Within r²SCAN with spin–orbit coupling, ZrFe5Si3 (P4/mmm, No. 123) is found to have a magnetocrystalline anisotropy constant of -0.84 MJ/m³ and a MCA energy of -0.12 meV per magnetic atom.

MnAg2Zn4 (Cmmm) was studied in r²SCAN with spin–orbit coupling, where its magnetocrystalline anisotropy constant equals 0.0086 MJ/m³, its MCA energy equals 0.0057 meV per magnetic atom, its μ₀H_a equals 0.052 T, its hardness parameter κ equals 0.25 and its upper bound on (BH)_max equals 15 kJ/m³.

Within r²SCAN with spin–orbit coupling, HfFe3Co8Ga4 (R-3m, No. 166) is found to have a magnetocrystalline anisotropy constant of 0.17 MJ/m³, a MCA energy of 0.018 meV per magnetic atom, a μ₀H_a of 0.41 T, a hardness parameter κ of 0.45 and an upper bound on (BH)_max of 196 kJ/m³.

Within r²SCAN with spin–orbit coupling, SrFeRhP2 (I-4m2) is found to have a magnetocrystalline anisotropy constant of 0.21 MJ/m³ and a MCA energy of 0.12 meV per magnetic atom.

Within r²SCAN with spin–orbit coupling, MgCr2HfS6 (R3, No. 146) is found to have a magnetocrystalline anisotropy constant of -0.049 MJ/m³ and a MCA energy of -0.029 meV per magnetic atom.

Sc3Co2Cu (P4/mmm) was studied in r²SCAN with spin–orbit coupling, where its magnetocrystalline anisotropy constant equals -0.067 MJ/m³ and its MCA energy equals -0.020 meV per magnetic atom.

Within r²SCAN with spin–orbit coupling, RhPd2Pt (P4/mmm, No. 123) is found to have a magnetocrystalline anisotropy constant of 4.90 MJ/m³, a MCA energy of 1.8 meV per magnetic atom, a μ₀H_a of 27 T, a hardness parameter κ of 5.46 and an upper bound on (BH)_max of 41 kJ/m³.

Within r²SCAN with spin–orbit coupling, Sc2CoNi3 (R-3m, No. 166) is found to have a magnetocrystalline anisotropy constant of 0.63 MJ/m³ and a MCA energy of 0.32 meV per magnetic atom.

Within r²SCAN with spin–orbit coupling, YFeRhGe2 (I-4m2, No. 119) is found to have a magnetocrystalline anisotropy constant of 0.086 MJ/m³ and a MCA energy of 0.046 meV per magnetic atom.

Within r²SCAN with spin–orbit coupling, MnCo5 (P-62m, No. 189) is found to have a magnetocrystalline anisotropy constant of -0.79 MJ/m³ and a MCA energy of -0.055 meV per magnetic atom.

Within r²SCAN with spin–orbit coupling, Y2Co3P4 (P-4m2, No. 115) is found to have a magnetocrystalline anisotropy constant of 0.023 MJ/m³ and a MCA energy of 0.0064 meV per magnetic atom.

TiMnRuRh (F-43m, No. 216) was studied in r²SCAN with spin–orbit coupling, where its magnetocrystalline anisotropy constant equals -0.33 MJ/m³ and its MCA energy equals -0.12 meV per magnetic atom.

Sc8CoAu2 (C2/m, No. 12) was studied in r²SCAN with spin–orbit coupling, where its magnetocrystalline anisotropy constant equals 0.051 MJ/m³ and its MCA energy equals 0.073 meV per magnetic atom.

Within r²SCAN with spin–orbit coupling, Sc3TiCo8 (R3m, No. 160) is found to have a magnetocrystalline anisotropy constant of -0.090 MJ/m³ and a MCA energy of -0.010 meV per magnetic atom.

Within r²SCAN with spin–orbit coupling, Pd8Ag (I4/mmm) is found to have a magnetocrystalline anisotropy constant of 0.59 MJ/m³ and a MCA energy of 0.063 meV per magnetic atom.

VCoNi2 (Amm2, No. 38) was studied in r²SCAN with spin–orbit coupling, where its magnetocrystalline anisotropy constant equals 0.032 MJ/m³ and its MCA energy equals 0.0057 meV per magnetic atom.

Within r²SCAN with spin–orbit coupling, Zr3Ti2Sb3 (P63/mcm, No. 193) is found to have a magnetocrystalline anisotropy constant of -0.48 MJ/m³ and a MCA energy of -0.25 meV per magnetic atom.

Fe5Co2 (R-3m, No. 166) was studied in r²SCAN with spin–orbit coupling, where its magnetocrystalline anisotropy constant equals 0.096 MJ/m³, its MCA energy equals 0.0069 meV per magnetic atom, its μ₀H_a equals 0.096 T, its hardness parameter κ equals 0.14 and its upper bound on (BH)_max equals 184 kJ/m³.

CoNiZnGa (F-43m, No. 216) was studied in r²SCAN with spin–orbit coupling, where its magnetocrystalline anisotropy constant equals 0.26 MJ/m³ and its MCA energy equals 0.078 meV per magnetic atom.

Within r²SCAN with spin–orbit coupling, CrN (I41md, No. 109) is found to have a magnetocrystalline anisotropy constant of 0.0030 MJ/m³ and a MCA energy of 0.0003 meV per magnetic atom.

V4NiPt5 (P4/mmm, No. 123) was studied in r²SCAN with spin–orbit coupling, where its magnetocrystalline anisotropy constant equals -0.62 MJ/m³ and its MCA energy equals -0.11 meV per magnetic atom.

Within r²SCAN with spin–orbit coupling, RbPbVBr6 (C2, No. 5) is found to have a magnetocrystalline anisotropy constant of 0.012 MJ/m³ and a MCA energy of 0.025 meV per magnetic atom.

CaEu(OH)2Cl2 (P3m1) was studied in r²SCAN with spin–orbit coupling, where its magnetocrystalline anisotropy constant equals 1.02 MJ/m³, its MCA energy equals 0.86 meV per magnetic atom, its μ₀H_a equals 4.3 T, its hardness parameter κ equals 1.88 and its upper bound on (BH)_max equals 72 kJ/m³.

Fe2Pt9Au (P4/mmm, No. 123) was studied in r²SCAN with spin–orbit coupling, where its magnetocrystalline anisotropy constant equals -0.71 MJ/m³ and its MCA energy equals -0.40 meV per magnetic atom.

Within r²SCAN with spin–orbit coupling, VPN3 (Amm2) is found to have a magnetocrystalline anisotropy constant of 0.0098 MJ/m³ and a MCA energy of 0.0037 meV per magnetic atom.

Cr2Ni6Ru (C2/m, No. 12) was studied in r²SCAN with spin–orbit coupling, where its magnetocrystalline anisotropy constant equals 0.0099 MJ/m³ and its MCA energy equals 0.0016 meV per magnetic atom.

Within r²SCAN with spin–orbit coupling, NiPd4Au2 (Cmmm, No. 65) is found to have a magnetocrystalline anisotropy constant of 0.066 MJ/m³ and a MCA energy of 0.044 meV per magnetic atom.

Within r²SCAN with spin–orbit coupling, FeAsO4 (Pmn21, No. 31) is found to have a magnetocrystalline anisotropy constant of 0.061 MJ/m³ and a MCA energy of 0.025 meV per magnetic atom.

Within r²SCAN with spin–orbit coupling, CuFeV2O7 (C2) is found to have a magnetocrystalline anisotropy constant of 0.056 MJ/m³.

Within r²SCAN with spin–orbit coupling, MnNi2ZnN (P4/mmm, No. 123) is found to have a magnetocrystalline anisotropy constant of -3.73 MJ/m³ and a MCA energy of -1.3 meV per magnetic atom.

NiPdCu2 (Pmmn, No. 59) was studied in r²SCAN with spin–orbit coupling, where its magnetocrystalline anisotropy constant equals 0.15 MJ/m³ and its MCA energy equals 0.045 meV per magnetic atom.

Within r²SCAN with spin–orbit coupling, NbNi9In2 (P4/mmm, No. 123) is found to have a magnetocrystalline anisotropy constant of 0.0047 MJ/m³ and a MCA energy of 0.0011 meV per magnetic atom.